{"formula": "wurtzite GaN", "sg": "P63mc", "case": "Sb on Ga's site, charge +1, spin 1/2, about C3v symmetry, nucleus: Ga with 4 N at 1.95 Å, 3.05 Å from the atom with the most spin", "xc": "PBEsol on HSE06 geometries", "quadrupole coupling eQVzz/h of ⁶⁹Ga [MHz]": 1.32, "net spin on the atom (in its Voronoi cell) [electrons]": 0.002}